Im-3m Fe(110) on I-42d AgGaSe2(110) by r2SCAN+rVV10 -> shortest interatomic distance across the interface 2.39 angstrom, dipole potential step across the interface 0.58 eV
cubic CoSi(110) on trigonal BaMg2Bi2(0001) by r2SCAN+rVV10 -> shortest interatomic distance across the interface 2.53 angstrom, dipole potential step across the interface 1.54 eV
Pmmn Cu3Sn(001) on P4/nmm LaSF(001) by r2SCAN+rVV10 -> shortest interatomic distance across the interface 2.37 angstrom, dipole potential step across the interface -0.05 eV
I4/mcm Mo5Si3(100) on Fm-3m BaTe(100) by r2SCAN+rVV10 -> shortest interatomic distance across the interface 2.83 angstrom, dipole potential step across the interface 1.82 eV
cubic NbN(100) on rhombohedral Al2O3(01-12) by r2SCAN+rVV10 -> shortest interatomic distance across the interface 2.09 angstrom, dipole potential step across the interface -0.56 eV
hexagonal Co(0001) on tetragonal HfO2(101) by r2SCAN+rVV10 -> shortest interatomic distance across the interface 2.02 angstrom, dipole potential step across the interface 0.57 eV
Fd-3m LiZn(100) on I41/a HfGeO4(001) by r2SCAN+rVV10 -> shortest interatomic distance across the interface 1.85 angstrom, dipole potential step across the interface -0.52 eV
cubic NiAl(110) on orthorhombic AlTaO4(010) by r2SCAN+rVV10 -> shortest interatomic distance across the interface 1.89 angstrom, dipole potential step across the interface 1.07 eV
tetragonal TiAlN2(001) [rock salt (100)] on tetragonal AgGaS2(101) by r2SCAN+rVV10 -> shortest interatomic distance across the interface 2.60 angstrom, dipole potential step across the interface -3.74 eV
cubic Ir(100) on rhombohedral Al6Ge5(11-20) by r2SCAN+rVV10 -> shortest interatomic distance across the interface 2.45 angstrom, dipole potential step across the interface 0.93 eV
tetragonal BaTe3(001) on SiO2(110) (I-42d) by r2SCAN+rVV10 -> shortest interatomic distance across the interface 2.40 angstrom
orthorhombic Co2Si(001) on orthorhombic ScAlN2(100) [wurtzite (11-20)] by r2SCAN+rVV10 -> shortest interatomic distance across the interface 1.82 angstrom, dipole potential step across the interface 0.33 eV
Fm-3m ZrN(100) on P-4m2 Ga2AsP(100) [zincblende (110)] by r2SCAN+rVV10 -> shortest interatomic distance across the interface 2.67 angstrom, dipole potential step across the interface -2.61 eV
cubic MgO(100) on tetragonal PbTiO3(210) by r2SCAN+rVV10 -> shortest interatomic distance across the interface 1.98 angstrom, dipole potential step across the interface -0.89 eV
cubic HfN(100) on rhombohedral RbTbS2(10-11) by r2SCAN+rVV10 -> shortest interatomic distance across the interface 2.66 angstrom, dipole potential step across the interface 0.32 eV
cubic Pd(111) on trigonal BaSb2O6(10-11) by r2SCAN+rVV10 -> shortest interatomic distance across the interface 2.05 angstrom, dipole potential step across the interface 0.01 eV
cubic TaIr3(100) on tetragonal ZnAl2Se4(100) by r2SCAN+rVV10 -> shortest interatomic distance across the interface 2.39 angstrom, dipole potential step across the interface -1.04 eV
tetragonal Pt2Si(101) on cubic AlP(110) by r2SCAN+rVV10 -> shortest interatomic distance across the interface 2.32 angstrom, dipole potential step across the interface 0.08 eV
cubic Ir(110) on orthorhombic SrIn2O4(001) by r2SCAN+rVV10 -> shortest interatomic distance across the interface 1.97 angstrom, dipole potential step across the interface 1.23 eV
cubic CoAl(100) on cubic CoS2(100) by r2SCAN+rVV10 -> shortest interatomic distance across the interface 2.11 angstrom, contact potential difference (CPD) -0.34 eV
cubic YAg(110) on cubic C(110) by r2SCAN+rVV10 -> shortest interatomic distance across the interface 2.33 angstrom
tetragonal RuO2(110) on cubic CsHgF3(100) by r2SCAN+rVV10 -> shortest interatomic distance across the interface 2.04 angstrom, dipole potential step across the interface 0.84 eV
P-6m2 WN(10-12) on P63/mmc CuAlO2(10-10) by r2SCAN+rVV10 -> shortest interatomic distance across the interface 1.98 angstrom, dipole potential step across the interface 0.73 eV
cubic Co(111) on tetragonal CuBS2(103) by r2SCAN+rVV10 -> shortest interatomic distance across the interface 2.17 angstrom, dipole potential step across the interface 0.56 eV